1. V$_3$Fe$_8$Ni$_{12}$B$_6$ (Fm-3m, no. 225): r²SCAN density 7.87 g/cm^3, atomization energy per atom 5.21 eV per atom, density of states at the Fermi energy 0.664 per eV per atom
2. LaMgNiN$_3$ (P2$_1$/m, no. 11): r²SCAN density 4.18 g/cm^3, decomposition energy (negative if stable) 74 meV atom⁻¹, atomization energy per atom 4.82 eV per atom, density of states at the Fermi energy 0.25 per eV per atom
3. ZnSnWSe$_5$ (P1, no. 1): r2SCAN+rVV10 density 6.64 g/cm^3, decomposition energy (negative if stable) 43 meV atom⁻¹, atomization energy per atom 3.94 eV per atom
4. MgAl$_3$O (P3m1, no. 156), spin-restricted: r²SCAN density 2.73 g/cm^3, atomization energy per atom 4.15 eV per atom, density of states at the Fermi energy 0.257 per eV per atom